1. FrRbMnF6 in No. 216, neutral Rb(Fr) defect, 36-atom supercell: DFT (PBEsol) net spin moment of the cell 12 μB, largest spin moment on one atom 2.487 μB
2. RhCoNiAl3 in No. 156, In(Al) defect (next to 6 Al, 3 Co, 2 Ni and 3 Rh), x_In = 5.56%: MS-B86bl (remark: doubtful) net spin moment of the cell 8.357 μB
3. Sc3MnAl3Si2 in No. 157, Sn(Si) defect, substituted fraction x = 1/6: DFT (r2SCAN) (remark: not the ground state) net spin moment of the cell 5.534 μB
4. ordered Ba0.5Sr0.5O in No. 187, N(O) defect, substituted fraction x = 1/18: DFT (r2SCAN) net spin moment of the cell 1 μB, largest spin moment on one atom 0.556 μB
5. Ba3SrNb2O9 in P-3m1, Pt substituting for Nb, 1 in 4: DFT (PBEsol) net spin moment of the cell 1 μB, largest spin moment on one atom 0.394 μB
6. β-GaSe in No. 194, Fe(Ga) defect, substituted fraction x = 1/16: rVV10 net spin moment of the cell 3.088 μB, largest spin moment on one atom 2.835 μB
7. ZnSiO3 ilmenite, W(Si) defect, substituted fraction x = 1/8: DFT (PBEsol) net spin moment of the cell 2 μB
8. B3 AlSb, Br(Sb) defect, substituted fraction x = 1/16: mBEEF net spin moment of the cell 0.000 μB, largest spin moment on one atom 0.000 μB